Compound	Space group	System	Functional	Remark	E_form [eV]
Hf₃GeO₈	P2/m	Hᵢ⁰, 24-atom cell, from the pure elements	HSE06	doubtful: it includes the strain energy of another functional's geometry	1.65
Ag₂Al₅	I4/mmm	V_Al⁰ (next to 8 Ag and 4 Al), 35-atom cell, Ag-rich	PBEsol	doubtful	0.20
BeHg₂Te₃	P3m1	V_Te⁰ (site 6 of 6), 36-atom cell, from the pure elements	r2SCAN	-	0.84
Sn₂Si₅CGe₆	P1	V_Ge⁰ (site 2 of 6), 28-atom cell, from the pure elements	MACE-MPA-0 (machine-learned potential)	-	0.96
CuGa₂Te₄	P-42m	V_Te⁰, 28-atom cell, from the pure elements	PET-MAD-S 1.6 (machine-learned potential)	-	1.47
Hf₅Ga₂Sb	Fmmm	V_Ga⁰, 32-atom cell, from the pure elements	r2SCAN	-	2.92
Ga6AlAs5Sb2	I-4m2	neutral As-on-Sb antisite, 28-atom cell, from the pure elements	BEEF-vdW	doubtful: it includes the strain energy of another functional's geometry	-0.84
SrCuAs	I4₁md	V_Cu⁰, 54-atom cell, from the pure elements	vdW-DF2	doubtful: it includes the strain energy of another functional's geometry	0.10
V₃Pt₄Ni	Pmmm	neutral vanadium on the nickel site, 32-atom cell, from the pure elements	MACE-MPA-0 (machine-learned potential)	-	-0.72
CuHf₂Bi₃	P-4m2	V_Bi⁰ (5-fold site), 24-atom cell, from the pure elements	PET-OMat-S (machine-learned potential)	-	2.13
Ba₂CuBiO₆	I4/mmm	V_O⁰ (site 1 of 2), 40-atom cell, from the pure elements	rMS-RPBEl	doubtful: it includes the strain energy of another functional's geometry	0.14
CaTlTeI	R3m	Iᵢ⁰, 28-atom cell, from the pure elements	LDA	doubtful: it includes the strain energy of another functional's geometry	0.13
MgZr2N	R3m	neutral Mg vacancy, 28-atom cell, from the pure elements	r2SCAN	-	2.34
SnGeSi2Se8	C2	neutral Sn vacancy, 48-atom cell, from the pure elements	LDA	doubtful: it includes the strain energy of another functional's geometry	4.02
Ti₃WMo₂B₄	Amm2	V_B⁰ (site 1 of 3), 30-atom cell, from the pure elements	AM05	doubtful: it includes the strain energy of another functional's geometry	2.99
Nb₂Cr₃Al	R-3m	V_Nb⁰, 24-atom cell, from the pure elements	PET-OMat-S (machine-learned potential)	-	4.27
PtNi₃Al₄	I4/mmm	Al_Pt⁰, 32-atom cell, from the pure elements	SG4	doubtful: it includes the strain energy of another functional's geometry	2.35
Ag₂SnSbTe₄	P2/m	V_Sn⁰, 32-atom cell, from the pure elements	PET-OMat-S (machine-learned potential)	-	0.96
PdAu7Ag4	P-1	neutral Ag-on-Au antisite (site 4 of 4), 24-atom cell, from the pure elements	WC	doubtful: it includes the strain energy of another functional's geometry	-0.03
K2SrCr2O8	R-3m	neutral O vacancy (2-fold site), 52-atom cell, from the pure elements	GAM	doubtful: it includes the strain energy of another functional's geometry	3.21
NbMoO₄	I-4m2	Mo_Nb⁰, 30-atom cell, from the pure elements	WC	doubtful: it includes the strain energy of another functional's geometry	2.37
BaSr₂S₃	P-3m1	V_Ba⁰, 24-atom cell, from the pure elements	PBEsol	-	7.31
RbCrCl₃	P-1	V_Cr⁰ (4-fold site), 30-atom cell, from the pure elements	r2SCAN	not the ground state	0.32
LiAgAl₂Se₄	I-42m	V_Al⁰, 40-atom cell, from the pure elements	PBEsol	doubtful	4.56
YSc₄InN₆	P-3m1	Hᵢ⁰, 36-atom cell, from the pure elements	r2SCAN	-	0.94
GaAl5N4P2	P3m1	neutral Al-on-P antisite (next to 4 Al), 36-atom cell, from the pure elements	r2SCAN+D3(BJ)-ATM	doubtful: it includes the strain energy of another functional's geometry	2.78
Nb₁₂PtSn₃	Pmmm	V_Nb⁰ (site 1 of 5), 32-atom cell, from the pure elements	r2SCAN+SOC	-	2.38
Cs₄SrSn₃Se₉	R3	V_Cs⁰ (8-fold site), 34-atom cell, from the pure elements	HSE06	doubtful: it includes the strain energy of another functional's geometry	3.74
PdNi₇GeSi₇	Pm	V_Si⁰ (site 3 of 7), 32-atom cell, from the pure elements	vdW-DF2	doubtful: it includes the strain energy of another functional's geometry	0.10
SbTeCl	P3m1	Te_Cl⁰, 27-atom cell, from the pure elements	r2SCAN+D4	doubtful: it includes the strain energy of another functional's geometry	1.71
Ca3Au4Zn7	P-1	neutral Au vacancy (5-fold site), 28-atom cell, from the pure elements	PBEsol	-	1.88
Bi₂InSe₄I	C2/m	Iᵢ⁰, 24-atom cell, from the pure elements	r2SCAN	-	1.80